DFT (PBEsol) predicts that the (110) facet of Cu2PtFe in P4mm (3.8-Å-thick slab) has a ⟨d_NN⟩ of 2.447 angstrom, a vertical distance between the film's topmost and bottommost nuclei of 1.994 angstrom and a smallest interatomic separation of 2.406 angstrom.
DFT (LDA) predicts that CdMgSSe in P3m1 has a computed band gap of 1.44 eV.